Calculated properties

| crystal | space group | functional | result |
|---|---|---|---|
| Am3Si4 | Immm | DFT-r2SCAN | V/N 21.8 Å3/atom |
| InPt₅Sc₆ | Cmmm | DFT-r2SCAN | V/N 18.4 Å3/atom |
| Cu₂AsO₄ | I4₁/amd | DFT-r2SCAN | ΔE_f -0.95 eV atom⁻¹ |
| SrScAs | I4/mmm | r²SCAN+rVV10 | EFG tensor eigenvalue V_zz for Sr -2.04 ×10²¹ V/m²; EFG asymmetry (Sr) 0.00; Sr quadrupolar coupling constant C_Q (absolute value) 15.0 MHz; highest ν_NQR(Sr) 2.50 MHz; EFG tensor eigenvalue V_zz for Sc -3.62 ×10²¹ V/m²; EFG asymmetry (Sc) 0.80 |